Calculated properties

| crystal | system | method | remark | result |
|---|---|---|---|---|
| ScF3(100) at its fivefold site | ligand transfer F* + AlCl(CH3)2 → CH3* + AlFCl(CH3), which hands CH3 to a top Sc atom (originally bonded to 5 F; already with 1 CH3 in place of as many F), 1.62 nm² cell | ωB97M-V//r2SCAN+rVV10 | not checked against measurements | adsorption energy of the unreacted molecule (negative = exothermic) -2.36 eV |
| AlN(10-10), with one OH on each top Al and one H on each top N | reaction O-H* + AlMe3 → O-AlMe2* + CH4 (first ligand exchange), 0.93 nm² cell | HSE06-D3(BJ)//r2SCAN+rVV10 | not checked against measurements | energy of adsorption of the unreacted species (exothermic taken as negative) -1.50 eV; reaction energy with reactants and products at infinite separation -2.89 eV; reaction energy ΔE from non-interacting reactants to adsorbed products, desorption not included -3.04 eV; energy of desorption of the volatile reaction product 0.15 eV |
| α-cristobalite SiO2(101) with 4.9 single Si-OH groups per nm² | etch step (*CH2)2(*O)SiF + H(g) → (*CH2)(*O)SiHF + *CH2• (H• breaking the Si-C back bond, from the Si side; CH2 in place of two of the site's O neighbours), surface area of 1.63 nm² per cell | ωB97M-V//r2SCAN+rVV10 with a CCSD(T) cluster correction | not checked against measurements | adsorption energy of the unreacted molecule (negative = exothermic) 0.02 eV |
| hydroxylated rutile SnO2(110) with 4.7 terminal OH and 4.7 bridging OH per nm² | reaction O-H* + WF6 → O-WF5* + HF (first ligand exchange), A = 1.29 nm² per surface cell | r2SCAN+rVV10 | not checked against measurements; other bonds change too; sensitive to the slab's thickness | precursor-state adsorption energy before reaction (negative = bound) -0.87 eV |
| Si(100)-(2×1) slab, one OH plus one H per dimer, every OH on the same row side | etch step (*Si)2(*SiH)Si(OH) + HBr(g) → (*Si)2(*SiH)SiBr + H2O(g) (HBr replacing OH), surface area of 1.18 nm² per cell | HSE06-D3(BJ)//r2SCAN+rVV10 | not checked against measurements; a proton is already shared or passed in the adsorbed state; the surface is metastable, as it has a lower form | adsorption energy of the unreacted molecule (negative = exothermic) -0.57 eV |
| hydroxylated monoclinic HfO2 (001) with a bridging OH density of 7.6 nm⁻² | reaction O-H* + SiH(NMe2)3 → O-SiH(NMe2)2* + HNMe2 (first ligand exchange), in-plane supercell area of 1.06 nm² | rev-vdW-DF2//r2SCAN+rVV10 | not checked against measurements | energy of adsorption of the unreacted species (exothermic taken as negative) -0.98 eV; reaction energy with reactants and products at infinite separation 0.34 eV; overall reaction energy at the most favourable site found (isolated reactants → isolated products) -1.21 eV; reaction energy ΔE from non-interacting reactants to adsorbed products, desorption not included -0.90 eV; energy of desorption of the volatile reaction product 1.23 eV |
| zinc blende ZnS(110), unpassivated | etch step *Zn + *SH + HBr(g) → *Zn-Br + H2S(g) (HBr turning SH into H2S; once the site has reacted with 1 HBr), surface area of 1.22 nm² per cell | r2SCAN+rVV10 | not checked against measurements | adsorption energy of the unreacted molecule (negative = exothermic) -0.65 eV; ΔE (separated reactants → separated products) -0.25 eV; final-state energy before desorption, relative to the separated reactants -1.27 eV; energy to desorb the gaseous product 1.02 eV |
| Ge(111), with one H on each top Ge atom | etch step (*Ge)Ge(OH)3 + HF(g) → *GeH + GeF(OH)3(g) (HF breaking the last Ge-Ge back bond), 1.25 nm² cell | r2SCAN+rVV10 | not checked against measurements | adsorption energy of the pre-reaction complex (negative if exothermic) -0.64 eV; ΔE_rxn with reactants and products at infinite separation 0.12 eV; adsorbed product complex energy with respect to the isolated reactants -0.17 eV; E_des of the gaseous product 0.29 eV |
| Si0.5Ge0.5(100)-(2×1) with one F per dimer atom | etch step F2(g) → F (on a further Ge) + F (on a further Si), with the surface's Ge-Si parted (the first reaction of F2 near the Si-Ge back bond of (*Ge)SiF3; once the site has reacted with 2 F2), near the site: one Ge atom starts bonded to Si at 2.36, Ge at 2.43, Ge at 2.44, Ge at 2.45 Å, 1.22 nm² cell | rev-vdW-DF2//r2SCAN+rVV10 | not checked against measurements; one random arrangement of the alloy | adsorption energy of the unreacted molecule (negative = exothermic) -0.09 eV; E(product) − E(separated reactants) -7.17 eV |
| otherwise pristine InAs(001)-(2×4)β2 | reaction AsH2C(CH3)3(g) + CH3* → AsHC(CH3)3* + CH4(g) (exchange with a surface group; the molecule's H atom bonds to the surface group's C atom, and the rest of the molecule stays on the surface) at a surface In atom at the trench's edge, neighbouring As atom carrying H, lateral cell area 2.96 nm² | RPBE//r2SCAN+rVV10 | not checked against measurements | precursor-state adsorption energy before reaction (negative = bound) 0.01 eV; energy of the separated products relative to the separated reactants -0.28 eV; product-complex energy relative to the separated reactants (products adsorbed, not yet desorbed) -0.15 eV; desorption energy of the volatile product -0.13 eV |
| bare silicon (001) wafer surface, 2×1 reconstructed | reaction SiH2Cl2(g) → SiHCl2* + H* (dissociative adsorption; SiHCl2 goes to the Sb atom and H to the Si atom) at the two atoms of one dimer (bare Si and bare Sb), A = 2.36 nm² per surface cell | r2SCAN+rVV10 | not checked against measurements; a bare dimer is flat rather than buckled in some state | precursor-state adsorption energy before reaction (negative = bound) -0.49 eV; energy of the product at the best site found, relative to the separated reactants -0.85 eV |
| clean GaAs(110) | reaction Zn(CH3)2(g) → ZnCH3* + CH3* (dissociative adsorption; ZnCH3 goes to the As atom and CH3 to the Ga atom) at two top atoms that face each other across a trough (bare Ga and bare As), 1.35 nm² cell | RPBE//r2SCAN+rVV10 | not checked against measurements | precursor-state adsorption energy before reaction (negative = bound) 0.24 eV; energy of the product relative to the separated reactants 0.03 eV |
| β-Si3N4(0001) functionalized with 6.0 NH2 and 6.0 NH per square nanometer | reaction N-H* + SiMe(OMe)3 → N-SiMe(OMe)2* + MeOH (first ligand exchange), in-plane supercell area of 1.50 nm² | HSE06-D3(BJ)//r2SCAN+rVV10 | not checked against measurements | energy of adsorption of the unreacted species (exothermic taken as negative) -0.71 eV; reaction energy with reactants and products at infinite separation -0.19 eV; reaction energy ΔE from non-interacting reactants to adsorbed products, desorption not included -0.29 eV; energy of desorption of the volatile reaction product 0.10 eV |
| hydroxylated α-Al2O3(0001) with 15.3 bridging OH per nm² | reaction O-H* + Mg(EtCp)2 → O-Mg(EtCp)* + EtCpH (first ligand exchange), in-plane supercell area of 1.37 nm² | HSE06-D3(BJ)//r2SCAN+rVV10 | not checked against measurements; a ligand has slipped in that state | energy of adsorption of the unreacted species (exothermic taken as negative) -2.01 eV |
| diamond(111) with every top-layer C capped by a single H | etch step (*C)3CH + I(g) → (*C)3C• + HI(g) (I• taking H), surface area of 0.88 nm² per cell | RPBE//r2SCAN+rVV10 | not checked against measurements; the gas has taken charge in one state, which semilocal DFT tends to put too low; without the halogen atom's spin-orbit coupling | adsorption energy of the unreacted molecule (negative = exothermic) -0.52 eV |
| clean InSb(110) surface | reaction Ga(C2H5)3(g) → Ga(C2H5)2* + C2H5* (dissociative adsorption; Ga(C2H5)2 goes to the Sb atom and C2H5 to the In atom) at two bonded surface atoms (bare In and bare Sb), A = 1.80 nm² per surface cell | r2SCAN+rVV10 | not checked against measurements | precursor-state adsorption energy before reaction (negative = bound) -0.92 eV; energy of the product relative to the separated reactants -1.03 eV |
| bare RuO2(110) surface | reaction NH3 → NH2* + H* (dissociative adsorption), A = 1.18 nm² per surface cell | rev-vdW-DF2//r2SCAN+rVV10 | not checked against measurements; its electronic state is in doubt; r2SCAN+rVV10's magnetism here may be an artefact | precursor-state adsorption energy before reaction (negative = bound) -1.81 eV; energy of the product relative to the separated reactants -1.27 eV |
| β-ZrF4(100) + 1 ZrF4 unit | ligand transfer F* + CCl4 → Cl* + CFCl3, which hands Cl to the added Zr atom (originally bonded to 6 F), surface area of 1.54 nm² per cell | rev-vdW-DF2//r2SCAN+rVV10 | not checked against measurements | adsorption energy of the unreacted molecule (negative = exothermic) -0.29 eV; ΔE (separated reactants → separated products) 0.31 eV; final-state energy before desorption, relative to the separated reactants 0.00 eV; energy to desorb the gaseous product 0.31 eV; ΔEr between separated reactants and separated products, surface in its lowest-lying structure found 0.13 eV |
| bare NiO(100) surface | etch step CF3I(g) → CF3 (near the surface, with no covalent bond to it) + I (on 2 Ni) (CF3I breaking its C-I bond), surface area of 1.38 nm² per cell | r2SCAN+rVV10 | not checked against measurements; no Hubbard U | adsorption energy of the unreacted molecule (negative = exothermic) -0.67 eV |
| 4H-SiC(0001):H (1 H per top Si) | etch step (*C)3Si• + SF6(g) → (*C)3SiF + SF5(g) (the dangling bond taking F from SF6), simulation cell of 0.98 nm² | HSE06-D3(BJ)//r2SCAN+rVV10 | not checked against measurements; on the hexagonally stacked one of this polytype's two terraces | adsorption energy of the pre-reaction complex (negative if exothermic) -0.17 eV; ΔE_rxn with reactants and products at infinite separation -2.25 eV; adsorbed product complex energy with respect to the isolated reactants -2.51 eV; E_des of the gaseous product 0.26 eV |
| clean GaN(10-10) surface | reaction Ga(CH3)3(g) → Ga(CH3)2* + CH3* (dissociative adsorption; Ga(CH3)2 goes to the N atom and CH3 to the Sc atom) at two bonded surface atoms (bare Sc and bare N), A = 1.32 nm² per surface cell | r2SCAN+rVV10 | not checked against measurements | precursor-state adsorption energy before reaction (negative = bound) -2.30 eV |
| bare wurtzite ZnO(10-10) | reaction SiCl4 → SiCl3* + Cl* (dissociative adsorption), 1.34 nm² cell | r2SCAN+rVV10 | not checked against measurements | energy of adsorption of the unreacted species (exothermic taken as negative) -0.74 eV; energy of reaction from isolated reactants to product -2.70 eV; reaction energy referenced to the separated reactants, for the most favourable site found -2.76 eV |
| pristine (111) facet of bixbyite-phase In2O3 | etch step SOCl2(g) → Cl (on 2 In) + SOCl (on 1 In and 1 O), with the surface's In-O parted (SOCl2 breaking its S-Cl bond), simulation cell of 1.78 nm² | RPBE//r2SCAN+rVV10 | not checked against measurements | adsorption energy of the pre-reaction complex (negative if exothermic) 0.00 eV; E(product) − E(separated reactants) -1.42 eV |
| clean GaSb(110) | reaction Zn(C2H5)2(g) → ZnC2H5* + C2H5* (dissociative adsorption; ZnC2H5 goes to the Sb atom and C2H5 to the Ga atom) at two bonded surface atoms (bare Ga and bare Sb), 1.58 nm² cell | ωB97M-V//r2SCAN+rVV10 | not checked against measurements | precursor-state adsorption energy before reaction (negative = bound) -0.88 eV; energy of the product relative to the separated reactants -1.46 eV |